crystal & space group & case & method & remark & result \\
\hline
GaInS3 & P61 & - & r2SCAN & - & distance between the nearest gallium and sulfur atoms 2.25 angstrom; distance between the nearest indium and sulfur atoms 2.50 angstrom \\
AgZn2GaO4 & I-42m & - & r2SCAN & - & root-mean-square displacement of silver along the c axis at 298 K 0.158 angstrom; rms displacement of Ag perpendicular to c at 298 K 0.129 angstrom; root-mean-square displacement of zinc along the c axis at 298 K 0.103 angstrom; rms displacement of Zn perpendicular to c at 298 K 0.091 angstrom; root-mean-square displacement of gallium along the c axis at 298 K 0.082 angstrom; rms displacement of Ga perpendicular to c at 298 K 0.084 angstrom \\
VZrSi2O7 & C2 & at 600 kelvin & r2SCAN+U & - & percentage ratio of third-order to harmonic forces under classical thermal sampling 20; percentage share of four-phonon interactions in the scattering of heat-conducting phonons 23; coherence contribution to lattice thermal conductivity in percent 17 \\
Ca2SrBN3 & P4/mmm & conduction-band electrons & r2SCAN + spin-orbit coupling & The undoped crystal's own electrons and holes change the coefficient by 10 μV/K or more up to 10¹⁸ per cm³ at 600 K and up to 10¹⁹ at 900 K, and the second set's often at heavier doping and lower temperature too. Those values hang on the gap, and on giving electrons and holes the same relaxation time. r2SCAN usually makes a gap too narrow. HSE06 gives these bands a gap of 0.87 eV & thermopower at 600 K for a doping level of 1e+18 cm⁻³ -319 μV K⁻¹; thermopower at 600 K for a doping level of 1e+19 cm⁻³ -270 μV K⁻¹; thermopower at 600 K for a doping level of 1e+20 cm⁻³ -107 μV K⁻¹ \\
Ca3SbP & Pmmn & - & r2SCAN+rVV10 & - & average on-site force constant of Ca 72 N/m; average on-site force constant of Sb 79 N/m; average on-site force constant of P 96 N/m \\
MoNdBO6 & P21/c & - & r2SCAN & - & frequency of the strongest IR mode 1383 1/cm; I_IR of the strongest band 1382 km/mol; IR intensity summed over all modes 8670 km/mol; highest polar LO phonon frequency 1451 1/cm \\
Sr3Al2Si2 & Immm & - & r2SCAN & - & plasma frequency along the a axis 3.0 eV; plasma frequency along the b axis 2.6 eV; ħω_p,c 0.74 eV \\
WBi6O12 & R-3 & conduction-band electrons & r2SCAN + spin-orbit coupling & - & thermopower at 300 K for a doping level of 1e+18 cm⁻³ -483 μV K⁻¹; thermopower at 300 K for a doping level of 1e+19 cm⁻³ -289 μV K⁻¹; thermopower at 300 K for a doping level of 1e+20 cm⁻³ -126 μV K⁻¹; thermopower at 300 K for a doping level of 1e+21 cm⁻³ -69 μV K⁻¹ \\
Ca2PN3 & Cmce & at 300 kelvin & r2SCAN & - & 50% thermal conductivity accumulation frequency 97 1/cm; 90% thermal conductivity accumulation frequency 296 1/cm \\
half-Heusler SnNiTi & F-43m & p-type conduction & HSE06 + spin-orbit coupling & - & thermopower at 300 K for a doping level of 1e+18 cm⁻³ 664 μV K⁻¹; thermopower at 300 K for a doping level of 1e+19 cm⁻³ 466 μV K⁻¹; thermopower at 300 K for a doping level of 1e+20 cm⁻³ 268 μV K⁻¹; thermopower at 300 K for a doping level of 1e+21 cm⁻³ 88 μV K⁻¹ \\
CrRb2F5 & Pnma & at 300 kelvin & r2SCAN+U & - & median phonon group velocity (heat-carrying modes, κ_max direction) 1.5 km s⁻¹; κ-weighted median phonon lifetime for transport along the most conductive direction 2.4 ps \\
V3O7 & C2/c & - & r2SCAN+U & - & high-frequency edge of the phonon DOS 1097 1/cm; centroid of the phonon DOS 421 1/cm; Debye temperature from the mean lattice vibrational frequency 807 K; maximum phonon gap width Δω_max 12 1/cm; zero-point energy 78.3 meV per atom; constant-volume specific heat (Cv, 298 K) 0.670 J g⁻¹ K⁻¹ \\